Calculated properties

Ga2SrBaGe2 [P63/mmc] | r²SCAN | density of states at the Fermi level: 0.39 per eV per atom
CsPaBr6 [R-3m] | r2SCAN+rVV10 | average volume per atom: 40.9 Å3/atom